Simulation summary

Task: estimate the r²SCAN+rVV10 result for AuSn₃Se₂ (P-3m1).
Answer: bulk modulus K 65 GPa

Task: estimate the r²SCAN+rVV10 result for Ca3AlSb3 (Pnma).
Answer: bulk modulus K 43 GPa
As measured, it has a bulk modulus of 39.1 GPa (speed of sound).